First-principles data

Janus SnSSe, +1.6% biaxial strain parallel to (0001), zero out-of-plane strain / GW (G₀W₀@PBE) / theoretical smallest valence-to-conduction band gap at the same k-point: 1.480 eV
WMo3N4 in P-6m2 / PET-OMat-S (machine-learned potential) / Hill shear modulus: 201.4 GPa / polycrystalline Young's modulus (Hill): 509.5 GPa / second-order elastic constant C$_{11}$: 594.5 GPa / second-order elastic constant C$_{12}$: 242.7 GPa / second-order elastic constant C$_{13}$: 213.9 GPa / second-order elastic constant C$_{33}$: 730.1 GPa
SnCdSSe, two-dimensional crystal, strained -1.6% along both in-plane axes / PBEsol (remark: without LO-TO splitting) / ω$_{max}$(Γ): 257 cm-1
ordered In$_{0.5}$Al$_{1.5}$O$_{3}$ in Cm, No. 8, biaxially strained by +1% in the (001) plane / PBE / electron band mass: 0.33 m_0